Calculated properties

With rev-vdW-DF2//r2SCAN+rVV10, we obtain for GeH4 on dehydrated amorphous SiO2 with strained, exposed Si and 1.4 free OH/nm² (undissociated, 0.69 molecules/nm²) (remark: the same calculation in r2SCAN+rVV10 missed its lab check; one small patch, and a learned potential made the glass; the surface is metastable, as it has a lower form) an adsorption energy, negative when adsorption is favourable of -0.28 eV. Calculations on SiMe3Cl adsorbed on Si(100)-(2×1), with one OH and one H on each dimer, and every OH on the same side of the row (coverage 0.85 per nm², intact) with HSE06-D3//r2SCAN+rVV10 (remark: not checked against measurements) yield an adsorption energy, negative when adsorption is favourable of -0.53 eV.